First-principles data

Task: estimate the DFT (LDA) result for ordered Al₀.₂₅Ga₀.₇₅N in No. 221.
Answer: formation energy referenced to the Fm3̄m phases of AlN and GaN 25.71 meV per atom

Task: estimate the MACE-MPA-0 (machine-learned potential) result for ordered Al₀.₅Ga₀.₅N in No. 123.
Answer: formation energy referenced to the Fm3̄m phases of AlN and GaN 55.25 meV per atom